DFT results

Cr2O3 [R-3c], transition: Néel
functional: r2SCAN+U+rVV10 fit to orders, Monte Carlo
Néel temperature by the fit to orders: 211 K
experiment: Néel temperature = 306.99 K (corundum, specific heat)